Calculated properties

triclinic C$_{15}$H$_{13}$N$_{3}$ [P$\bar{1}$] by r2SCAN+rVV10 -> average Bader volume of C 10.4 Å3, average Bader volume of H 6.4 Å3, average Bader volume of N 14.1 Å3
Sc4C2Bi [R-3m] by r²SCAN -> average Bader volume of Sc 14.4 Å3, average Bader volume of C 19.3 Å3, average Bader volume of Bi 33.6 Å3